r2SCAN+rVV10 predicts that the etch step (*O)3SiF + HF(g) + HF(g) → (*O)2SiF2 + *OH + HF(g) (HF breaking the Si-O back bond, with a second HF as the proton's relay) on non-crystalline SiO2 with free OH at an areal density of 1.4 nm⁻² (central Si with r(Si–F) = 1.58 Å and r(Si–O) = 1.62, 1.64, 1.66 Å before reaction, scissile bond 1.66 Å, A_cell = 1.45 nm²) (remark: one patch of a glass that a learned potential made; one site of one small amorphous model; the surface is metastable, as it has a lower form; charges from the smooth valence density) has a Bader charge of the reacting Si atom at the transition state of 3.24 e and a Bader charge of the reacting O atom at the transition state of -1.54 e.
r2SCAN+rVV10 predicts that the reaction [C5H7O2]* + MoCp2H2 → H* + [C5H7O2]MoH(C5H5)2 (MoCp2H2 = bis(cyclopentadienyl)dihydridomolybdenum) at a full inhibitor layer of acetylacetone (enol) (bound by Hacac + NH2* → C5H7O2* + NH3; 3.4 per nm²), less one molecule per cell, on amorphous Si3N4 with 4.3 NH2 and 4.3 NH per nm² (1.16 nm² cell) (remark: a spectator ligand has slipped on or left its metal; an unconfirmed saddle; one patch of a glass that a learned potential made; the slab has a lower form) has a Bader charge of the reacting Si atom at the transition state of 3.12 e, a Bader charge of the reacting O atom at the transition state of -1.37 e, a Bader charge of the reacting Mo atom at the transition state of 1.39 e and a Bader charge of the reacting H atom at the transition state of -0.37 e.